First-principles data

| Formula | Space group | Case | Method | Remark | Result |
|---|---|---|---|---|---|
| orthorhombic TiSi2 | Fddd | structure type C54, axis convention c > a > b, shear plane (001), shear direction [010], other σij = 0 | DFT-r2SCAN | past the first instability in r2SCAN | strain along the plane normal under 24.5% shear 2.4 %; strain along the plane normal under 28% shear 3.3 % |
| free-standing (101)-oriented anatase TiO2 film (I41/amd, 6 cation layers thick) | - | pristine surface | r2SCAN+rVV10 | not checked against measurements | avg. cation Bader charge, cation layer no. 1 from surface, avg. of both faces 2.30 e; avg. cation Bader charge, cation layer no. 2 from surface, avg. of both faces 2.35 e; avg. cation Bader charge, cation layer no. 3 from surface, avg. of both faces 2.36 e |
| low-density non-crystalline InGaZnO4 (mass density 5.53 g/cm³) | - | Ga atom (bonded to 4 O; 3.05 Å from the defect) at interstitial H (charge +1; as a hydroxyl; nearest metals In at 2.6 Å, In at 2.6 Å, Zn at 2.8 Å, Ga at 3.0 Å and Ga at 3.0 Å) | DFT-r2SCAN | not checked against measurements; a learned potential made the glass; without the cell's charged background, about 0.2 eV higher per unit of positive charge; with the core hole its sign may differ | Ga 1s binding energy shift in the initial-state approximation, relative to the Ga mean in the pristine film -0.40 eV; Ga 1s binding energy shift in the initial-state approximation, relative to the same atom without the defect 0.08 eV |
| CF3 adsorbed on Ir(111) | - | - | optB88-vdW//rev-vdW-DF2 | the same calculation in rev-vdW-DF2 missed its lab check | formation energy w.r.t. HF(g) + CH4(g) + H2(g) 1.85 eV |
| free pair of neutral tellurium and mercury atoms | - | lowest state found, E(AB) − E(A) − E(B) | scalar-relativistic Hartree-Fock | not checked against measurements | V(r = 1.5 Å) 41.74 eV; V(r = 1.6 Å) 27.65 eV; V(r = 1.8 Å) 12.16 eV; V(r = 2 Å) 5.315 eV; V(r = 2.2 Å) 2.395 eV; V(r = 2.4 Å) 0.996 eV |
| AbBcA BaCcB-stacked α-In2Se3 bilayer with the fourfold-coordinated sides facing outward | - | compressed along the stacking direction at 1 GPa, stacking written bottom first, anions in caps | HSE06-D3(BJ) on r2SCAN+rVV10 geometries | not checked against measurements; a layer's own planes slip at some shifts, so it may keep its form only by symmetry | electrostatic potential step Δφ across the slab (vacuum above minus below) 21.2 mV |
| polar dissociation of an isolated Ru(OH)4 molecule to Ru(OH)3⁺ and OH⁻ by electron impact | - | - | r2SCAN-D4//ωB97X-D3(BJ) | not checked against measurements | thermochemical threshold at 0 K 9.53 eV |
| H-Si(100) surface (2×1, 1 H on each dimer atom) | - | etch step (*Si)2(*SiH)Si(OCH3) + HF(g) → (*Si)2SiF(OCH3) + *SiH2 (HF breaking the Si-Si dimer bond), cell area 1.18 nm² | transition-state theory on rev-vdW-DF2//r2SCAN+rVV10 | r2SCAN+rVV10 missed its lab check on barriers | log10 of the forward rate per vacant site (s⁻¹) from the gas at a reactant partial pressure of 1 Torr and 25 °C -13.2; log10 of the forward rate per vacant site (s⁻¹) from the gas at a reactant partial pressure of 1 Torr and 250 °C -6.2; log10 of the forward rate per vacant site (s⁻¹) from the gas at a reactant partial pressure of 1 Torr and 600 °C -2.4; log base 10 of the per-second reaction rate constant of the adsorbed species at 25 °C -10.6; log base 10 of the per-second reaction rate constant of the adsorbed species at 250 °C -0.6; log base 10 of the per-second reaction rate constant of the adsorbed species at 600 °C 4.7 |
| a shorted capacitor of wurtzite AlN (0001) between RhAl(110) electrodes | - | 8 cation planes thick, CsCl-type RhAl strained to fit the film, abrupt single-domain model | RPBE on r2SCAN+rVV10 geometries | the same calculation in HSE06 missed its lab check; the electrode is strained by up to 6.4%; sensitive to the k-mesh | electron injection barrier at the electrode from which the polarization points away 2.70 eV; Schottky barrier for electrons ΦBn (P toward the contact) 2.55 eV; hole barrier height for polarization directed away from the interface 1.63 eV; EF − EV at the interface that the polarisation points towards 1.78 eV |
| glassy In2O3 | - | O atom (bonded to 3 In; 3.18 Å from the defect) at an O vacancy holding two H (charge +2; as one H on metal and a hydroxyl; the missing O was bonded to 4 In; nearest metals In at 1.9 Å, In at 2.2 Å, In at 2.3 Å, In at 2.5 Å and In at 3.7 Å) | DFT-r2SCAN | not checked against measurements; a learned potential made the glass; without the cell's charged background, about 0.2 eV higher per unit of positive charge; with the core hole its sign may differ | O 1s binding energy shift in the initial-state approximation, relative to the O mean in the pristine film -0.03 eV; O 1s binding energy shift in the initial-state approximation, relative to the same atom without the defect 0.15 eV |
| B4 ZnO | - | N replacing O, charge +1, spin 1, about C1 symmetry, nucleus: Zn with 3 O at 1.93 to 1.96 Å and 1 N at 2.01 Å, 2.01 Å from the atom with the most spin, mean of 2 alike | DD-PBE0 on HSE06 geometries | this charge is never the stable one | net spin within the atom's Voronoi cell 0.033 electrons |
| H atom transfer from adsorbed CH2NH to the Si-terminated (112) surface of tetragonal WSi2, leaving CH2N* | - | - | rev-vdW-DF2 | this method missed its lab check | activation barrier relative to the adsorbed reactant 1.19 eV; ETS relative to the gas-phase reactant -0.65 eV |
| amorphous In-Ga-Zn-O (In:Ga:Zn = 2:1:1) | - | O atom (bonded to 2 Ga and 1 Zn; 2.99 Å from the defect) at interstitial H (charge -1; as H on metal; nearest metals Zn at 1.7 Å, Zn at 1.7 Å, In at 2.5 Å, Ga at 3.0 Å and Zn at 3.2 Å) | LAK on r2SCAN geometries | such values missed their lab check; a learned potential made the glass; usually not the lowest form at this charge | ¹⁷O C_Q 4.69 MHz |
| wurtzite-structure Zn0.67Mg0.33O with 8.33% of its cation sites occupied by Be | - | unstressed, disorder represented by a single Zn28Mg16Be4O48 quasirandom cell | r2SCAN+rVV10 | not checked against measurements | low-frequency dielectric constant for E ⊥ c, clamped cell 7.47; static dielectric constant along c at fixed strain 8.34 |
| hexagonal La2O3 | P-3m1 | missing O atom, charge +1, spin 1/2, on the O site with 6 La at a mean 2.73 Å, about D3d symmetry, nucleus: O with 4 La at 2.37 to 2.40 Å, 2.4 Å from the atom with the most spin, mean of 6 alike | DD-PBE0 on HSE06 geometries | - | ¹⁷O Fermi contact term -1.19 MHz; ¹⁷O anisotropic hfi parameter (A∥ − a)/2 -0.28 MHz; CQ(¹⁷O) -0.44 MHz; net spin within the atom's Voronoi cell 0.002 electrons |
| the gas-phase protolysis TiF4 + CH3OH → Ti(CH3O)F3 + HF | - | - | transition-state theory with Eckart tunneling on PW6B95-D3(BJ)//ωB97X-D3(BJ) | the same calculation in ωB97M-V missed its lab check on rates | log10 of the bimolecular rate constant in cm³/(molecule·s) at 100 °C (high-pressure limit) -16.5; log10 of the bimolecular rate constant in cm³/(molecule·s) at 200 °C (high-pressure limit) -15.9; log10 of the bimolecular rate constant in cm³/(molecule·s) at 300 °C (high-pressure limit) -15.5; log10 of the bimolecular rate constant in cm³/(molecule·s) at 400 °C (high-pressure limit) -15.1 |
| dissociative electron attachment to gas-phase C2F5I yielding CF3CFI⁻ + F | - | parent molecule: pentafluoroiodoethane | CCSD(T)//ωB97X-D3(BJ) | not checked against measurements | thermochemical threshold at 0 K 2.58 eV |
| amorphous SiO2 with 4.1×10¹⁴ OH/cm² | - | reaction O-H* + Mo(C6H6)2 → O-Mo(C6H6)(C6H6·H)*, surface cell area 1.45 nm² | r2SCAN+rVV10 | not checked against measurements; a structure isn't fully relaxed; one patch of a glass that a learned potential made; the slab has a lower form | energy of the adsorbed products relative to the separated reactants, with surface annealing -1.01 eV |
| Al2O3 on In-terminated InP(001) | - | mean line of the regular Al atoms inside the amorphous Al2O3 in a stack | PBEsol ΔSCF on HSE06 geometries | one small model of the interface | aluminum 2p core-electron binding energy (ref. InP VBM, single-line experimental calibration) 73.84 eV |
| zircon-type HfSiO4 | - | Sn replacing Hf, ground-state configuration in each charge state | DFT-HSE06 | not checked against measurements | lowest principal value of the force dipole tensor at defect charge q = 0 (positive when it dilates the crystal) -2.7 eV; intermediate eigenvalue of the elastic dipole tensor in charge state 0 (positive for lattice expansion) -2.7 eV; highest principal component of the elastic dipole tensor, P_max (charge state 0, positive for expansion of the host) 0.4 eV |
| m-ZrO2(-111) hydroxylated with 4.5 bridging OH nm⁻² | - | reaction [C2H3O2]* + MoO2Cl2 → Cl* + [C2H3O2]MoO2Cl* at a full inhibitor layer of acetic acid (bound by AcOH + OH* → C2H3O2* + H2O; 4.5 per nm²), less one molecule per cell,, surface cell area 1.33 nm² | optB88-vdW//r2SCAN+rVV10 | not checked against measurements; from a constrained structure, not a true saddle; the constraint may raise the top | transition-state energy referenced to the reactants at infinite separation -0.25 eV; surface reaction barrier starting from the adsorbed state 1.66 eV |
| antipolar orthorhombic (Pbca) ZrO2 with Y on 6.25% of the cation sites and compensating vacancies on 1.56% of the O sites, with the dopants filling adjacent cation planes in turn, normal to the polar phase's c axis | - | stress-free, Zr30Y2O63 cell | DFT-PBEsol | not checked against measurements | energy difference from the polar Pca2_1 phase, E − E(Pca2_1) -10.0 meV per formula unit |
| Si–H bond-breaking reaction of SiH(GeH3)F–H, a cluster model for SiGe, with HF2⁻(aq) | - | 3 extra explicit H2O, [etchant] = 1 M, associative pathway | DLPNO-CCSD(T)/CBS//B3LYP-D4 plus ωB97M-V/SMD solvation | this method missed its lab check | maximum Gibbs energy rise from the reactants or any minimum to a later transition state at 25 °C 65.8 kJ mol⁻¹; log10 of the per-bond transition state theory rate in s⁻¹ at 25 °C in 1 M etchant 1.3 |
| N impurity at the hcp Ru (11-23)[1-100] symmetric tilt GB | - | with 1.21 solute atoms per square nanometre | DFT-r2SCAN | this method missed its lab check | impurity segregation energy at its preferred segregation site, relative to its preferred site in bulk ruthenium (negative if bound) -1.55 eV |